| Compound | Space group | System | Method | Boron Bader net charge at a total defect charge of +5 [e] | Boron Bader net charge at a total defect charge of +3 [e] | Boron Bader net charge at a total defect charge of +1 [e] | Boron Bader net charge at a total defect charge of 0 [e] | Boron Bader net charge at a total defect charge of -1 [e] | Boron Bader net charge at a total defect charge of -2 [e] |
|---|---|---|---|---|---|---|---|---|---|
| monoclinic HfO₂ | P2₁/c | boron on the oxygen site, Wyckoff position 4e, coordinated by 3 Hf and 1 O at an average distance of 2.19 Å | r2SCAN meta-GGA | 2.41 | 1.23 | 0.19 | -0.47 | -0.84 | -1.53 |